First-principles data

| formula | system | method | remark | result |
|---|---|---|---|---|
| a-InGaZnO4 (cooling rate 3 K/ps) | O atom (of a hydroxyl; neighbours Zn at 2.13 Å (which has 4 O), In at 2.20 Å (6 O), In at 2.20 Å (5 O); H at 0.980 Å; 0.98 Å from the defect) at an O vacancy holding two H (charge +2; as one H on metal and a hydroxyl; the missing O was bonded to 2 In and 1 Ga; nearest metals Ga at 1.9 Å, In at 2.0 Å, In at 2.3 Å, Ga at 3.3 Å and Zn at 3.6 Å) | r2SCAN | not checked against measurements; a learned potential made the glass; without the cell's charged background, about 0.2 eV higher per unit of positive charge; with the core hole its sign may differ | initial-state oxygen 1s core-electron binding energy minus its mean value in the film without defects 1.38 eV; initial-state O 1s core-level binding energy shift relative to the same atom in the defect-free structure 1.84 eV |
| amorphous In-Ga-Zn-O (In:Ga:Zn = 1:1:4) | O atom (bonded to 1 In and 3 Zn; 2.86 Å from the defect) at interstitial H (charge -1; as H on metal; nearest metals Zn at 1.7 Å, Zn at 1.8 Å, Zn at 2.2 Å, Zn at 2.7 Å and Zn at 2.9 Å) | r2SCAN | not checked against measurements; a learned potential made the glass; usually not the lowest form at this charge; without the cell's charged background, about 0.2 eV higher per unit of positive charge; with the core hole its sign may differ | initial-state oxygen 1s core-electron binding energy minus its mean value in the film without defects -0.32 eV; initial-state O 1s core-level binding energy shift relative to the same atom in the defect-free structure -0.12 eV |
| amorphous In-Ga-Zn-O (In:Ga:Zn = 10:1:1) | O atom (neighbours In at 2.16 Å (which has 5 O), In at 2.18 Å (5 O), In at 2.29 Å (6 O), In at 2.32 Å (7 O)), defect-free, quenched sample 2 | r2SCAN | not checked against measurements; a learned potential made the glass | initial-state oxygen 1s core-electron binding energy minus its mean value in the film without defects 0.49 eV |
| amorphous In-Ga-Zn-O (In:Ga:Zn = 1:3:2) | O atom (bonded to 1 In, 1 Ga and 1 Zn; 3.21 Å from the defect) (the lower in shift of 2 such) at an O vacancy (charge +2; the missing O was bonded to 2 Ga and 1 Zn; nearest metals Ga at 2.3 Å, Zn at 2.7 Å, Ga at 3.2 Å, Ga at 3.4 Å and Zn at 3.5 Å) | r2SCAN | not checked against measurements; a learned potential made the glass; without the cell's charged background, about 0.2 eV higher per unit of positive charge; with the core hole its sign may differ | initial-state oxygen 1s core-electron binding energy minus its mean value in the film without defects -0.09 eV; initial-state O 1s core-level binding energy shift relative to the same atom in the defect-free structure 0.04 eV |
| amorphous In-Ga-Zn-O (In:Ga:Zn = 3:1:2) | O atom (bonded to 3 In and 1 Zn; 3.20 Å from the defect) at interstitial H (charge -1; as a hydroxyl; nearest metals In at 2.6 Å, In at 2.7 Å, In at 3.0 Å, In at 3.0 Å and In at 3.1 Å) | r2SCAN | not checked against measurements; a learned potential made the glass; the structure isn't a minimum in HSE06; it may ionize in a larger cell; metals trap two of the electrons, and in HSE06 such forms are almost never as stable as charge +1; includes a lasting rearrangement of the glass; without the cell's charged background, about 0.2 eV higher per unit of positive charge; with the core hole its sign may differ | initial-state oxygen 1s core-electron binding energy minus its mean value in the film without defects 0.42 eV; initial-state O 1s core-level binding energy shift relative to the same atom in the defect-free structure -0.19 eV |
| amorphous In-Ga-Zn-O (In:Ga:Zn = 5:1:6) | O atom (bonded to 1 In and 3 Zn; 2.55 Å from the defect) at an O vacancy holding two H (charge +2; as one H on metal and a hydroxyl; the missing O was bonded to 1 In and 3 Zn; nearest metals Zn at 1.8 Å, In at 2.0 Å, Zn at 2.4 Å, Zn at 2.4 Å and In at 3.6 Å) | r2SCAN | not checked against measurements; a learned potential made the glass; includes a lasting rearrangement of the glass; without the cell's charged background, about 0.2 eV higher per unit of positive charge; with the core hole its sign may differ | initial-state oxygen 1s core-electron binding energy minus its mean value in the film without defects 0.15 eV; initial-state O 1s core-level binding energy shift relative to the same atom in the defect-free structure 0.21 eV |
| a-InGaO (In:Ga = 1:5) | O atom (bonded to 2 In and 1 Ga; 3.86 Å from the defect) at an O vacancy holding two H (charge +2; as one H on metal and a hydroxyl; the missing O was bonded to 1 In and 3 Ga; nearest metals Ga at 1.9 Å, Ga at 2.2 Å, Ga at 2.3 Å, In at 2.5 Å and Ga at 3.6 Å) | r2SCAN | not checked against measurements; a learned potential made the glass; without the cell's charged background, about 0.2 eV higher per unit of positive charge; with the core hole its sign may differ | initial-state oxygen 1s core-electron binding energy minus its mean value in the film without defects 0.03 eV; initial-state O 1s core-level binding energy shift relative to the same atom in the defect-free structure 0.33 eV |
| amorphous In2O3 (a-In2O3) | O atom (bonded to 4 In; 2.67 Å from the defect) at interstitial H (charge -1; as H on metal; nearest metals In at 1.9 Å, In at 1.9 Å, In at 2.7 Å, In at 2.7 Å and In at 3.4 Å) | r2SCAN | not checked against measurements; a learned potential made the glass; usually not the lowest form at this charge; includes a lasting rearrangement of the glass; without the cell's charged background, about 0.2 eV higher per unit of positive charge; with the core hole its sign may differ | initial-state oxygen 1s core-electron binding energy minus its mean value in the film without defects -0.06 eV; initial-state O 1s core-level binding energy shift relative to the same atom in the defect-free structure 0.18 eV |
| a-InZnO (In:Zn = 1:3) | O atom (bonded to 2 In and 2 Zn; 3.12 Å from the defect) at an O vacancy holding one H (charge -1; as H on metal; the missing O was bonded to 1 In and 3 Zn; nearest metals Zn at 1.5 Å, Zn at 1.8 Å, In at 2.0 Å, Zn at 2.5 Å and Zn at 3.1 Å) | r2SCAN | not checked against measurements; a learned potential made the glass; it may ionize in a larger cell; metals trap two of the electrons, and in HSE06 such forms are almost never as stable as charge +1; without the cell's charged background, about 0.2 eV higher per unit of positive charge; with the core hole its sign may differ | initial-state oxygen 1s core-electron binding energy minus its mean value in the film without defects -0.19 eV; initial-state O 1s core-level binding energy shift relative to the same atom in the defect-free structure -0.07 eV |
| amorphous In-Ga-Zn-O (In:Ga:Zn = 1:1:2) | O atom (bonded to 1 In and 3 Zn; 3.46 Å from the defect) at an O vacancy holding two H (charge +2; as one H on metal and a hydroxyl; the missing O was bonded to 2 In and 2 Zn; nearest metals Zn at 1.8 Å, In at 2.1 Å, In at 2.4 Å, Zn at 3.0 Å and Ga at 3.4 Å) | r2SCAN | not checked against measurements; a learned potential made the glass; without the cell's charged background, about 0.2 eV higher per unit of positive charge; with the core hole its sign may differ | initial-state oxygen 1s core-electron binding energy minus its mean value in the film without defects 0.18 eV; initial-state O 1s core-level binding energy shift relative to the same atom in the defect-free structure 0.45 eV |
| amorphous In-Ga-Zn-O (In:Ga:Zn = 1:3:6) | O atom (bonded to 4 Zn; 3.62 Å from the defect) at an O vacancy (charge +2; the missing O was bonded to 1 Ga and 3 Zn; nearest metals Zn at 1.9 Å, Zn at 2.4 Å, Ga at 2.8 Å, Zn at 3.0 Å and Zn at 3.1 Å) | r2SCAN | not checked against measurements; a learned potential made the glass; without the cell's charged background, about 0.2 eV higher per unit of positive charge; with the core hole its sign may differ | initial-state oxygen 1s core-electron binding energy minus its mean value in the film without defects 0.01 eV; initial-state O 1s core-level binding energy shift relative to the same atom in the defect-free structure 0.22 eV |
| a-InGaO (In:Ga = 2:1) | O atom (bonded to 3 In and 1 Ga; 2.66 Å from the defect) at an O vacancy (charge +2; the missing O was bonded to 1 In and 2 Ga; nearest metals Ga at 2.1 Å, In at 2.4 Å, Ga at 2.6 Å, In at 3.3 Å and In at 3.3 Å) | r2SCAN | not checked against measurements; a learned potential made the glass; without the cell's charged background, about 0.2 eV higher per unit of positive charge; with the core hole its sign may differ | initial-state oxygen 1s core-electron binding energy minus its mean value in the film without defects 0.33 eV; initial-state O 1s core-level binding energy shift relative to the same atom in the defect-free structure 0.26 eV |
| amorphous In-Ga-Zn-O (In:Ga:Zn = 2:1:1) | O atom (neighbours Ga at 1.91 Å (which has 5 O), In at 2.06 Å (5 O), In at 2.09 Å (5 O)), defect-free, quenched sample 1 | r2SCAN | not checked against measurements; a learned potential made the glass | initial-state oxygen 1s core-electron binding energy minus its mean value in the film without defects -0.04 eV |
| amorphous In-Ga-Zn-O (In:Ga:Zn = 5:1:3) | O atom (bonded to 2 In and 1 Ga; 2.85 Å from the defect) at an O vacancy (charge +2; the missing O was bonded to 2 In and 1 Zn; nearest metals Zn at 2.2 Å, In at 2.3 Å, In at 2.7 Å, Zn at 3.2 Å and In at 3.3 Å) | r2SCAN | not checked against measurements; a learned potential made the glass; without the cell's charged background, about 0.2 eV higher per unit of positive charge; with the core hole its sign may differ | initial-state oxygen 1s core-electron binding energy minus its mean value in the film without defects 0.70 eV; initial-state O 1s core-level binding energy shift relative to the same atom in the defect-free structure 0.45 eV |
| amorphous In-Ga-Zn-O (In:Ga:Zn = 4:1:1) | O atom (bonded to 2 In and 1 Ga; to 2 In, 1 Ga and 1 Zn without the defect; 2.45 Å from the defect) at an O vacancy (charge +2; the missing O was bonded to 3 In and 1 Ga; nearest metals In at 2.2 Å, In at 2.3 Å, In at 2.4 Å, Ga at 2.4 Å and In at 3.1 Å) | r2SCAN | not checked against measurements; a learned potential made the glass; without the cell's charged background, about 0.2 eV higher per unit of positive charge; with the core hole its sign may differ | initial-state oxygen 1s core-electron binding energy minus its mean value in the film without defects 0.18 eV; initial-state O 1s core-level binding energy shift relative to the same atom in the defect-free structure 0.35 eV |
| amorphous In-Zn oxide (In:Zn = 1:5) | O atom (bonded to 1 In and 3 Zn; 2.95 Å from the defect) at an O vacancy holding one H (charge -1; as H on metal; the missing O was bonded to 4 Zn; nearest metals Zn at 1.8 Å, Zn at 1.9 Å, Zn at 2.2 Å, Zn at 2.8 Å and Zn at 3.4 Å) | r2SCAN | not checked against measurements; a learned potential made the glass; it may ionize in a larger cell; metals trap two of the electrons, and in HSE06 such forms are almost never as stable as charge +1; without the cell's charged background, about 0.2 eV higher per unit of positive charge; with the core hole its sign may differ | initial-state oxygen 1s core-electron binding energy minus its mean value in the film without defects -0.13 eV; initial-state O 1s core-level binding energy shift relative to the same atom in the defect-free structure -0.14 eV |
| amorphous In-Ga-Zn-O (In:Ga:Zn = 2:2:1) | O atom (bonded to 2 In and 2 Zn; 3.57 Å from the defect) at interstitial H (charge +1; as a hydroxyl; nearest metals In at 2.5 Å, In at 2.7 Å, In at 2.7 Å, In at 2.7 Å and Zn at 2.7 Å) | r2SCAN | not checked against measurements; a learned potential made the glass; includes a lasting rearrangement of the glass; without the cell's charged background, about 0.2 eV higher per unit of positive charge; with the core hole its sign may differ | initial-state oxygen 1s core-electron binding energy minus its mean value in the film without defects -0.18 eV; initial-state O 1s core-level binding energy shift relative to the same atom in the defect-free structure 0.00 eV |
| a-GaZnO (Ga:Zn = 5:1) | O atom (bonded to 3 Ga and 1 Zn; 2.61 Å from the defect) at an O vacancy (charge +2; the missing O was bonded to 2 Ga and 2 Zn; nearest metals Ga at 2.2 Å, Ga at 2.4 Å, Zn at 2.5 Å, Zn at 2.7 Å and Ga at 3.0 Å) | r2SCAN | not checked against measurements; a learned potential made the glass; includes a lasting rearrangement of the glass; without the cell's charged background, about 0.2 eV higher per unit of positive charge; with the core hole its sign may differ | initial-state oxygen 1s core-electron binding energy minus its mean value in the film without defects 0.58 eV; initial-state O 1s core-level binding energy shift relative to the same atom in the defect-free structure 0.48 eV |